{"formula": "SnIn", "sg": "P4/mmm, tetragonal", "xc": "r2SCAN+rVV10", "V/N [Å³ per atom]": 26}